Simulation summary

When a (111)-oriented surface of RuIr$_3$ (#221) (4.4 Å film) is calculated with r2SCAN+SOC, the work function φ is 5.35 eV.
We ran HSE06 on a substitutional Ga impurity at the Si site in BaSiSe$_3$ (#12) (1 in 8) (remark: doubtful: it includes the strain energy of another functional's geometry) and found that its substitution energy is 1.29 eV.